disodium tellurate (space group I4̄2m)
functional: r²SCAN
remark: without LO-TO splitting
highest optical phonon frequency at Γ: 799 cm-1

Cd2 S1 Se4 Zn3 (space group R3m)
functional: MACE-MPA-0 (machine-learned potential)
wavenumber of the lowest-lying optical phonon at the Brillouin zone centre (negative if imaginary): 27.54 cm-1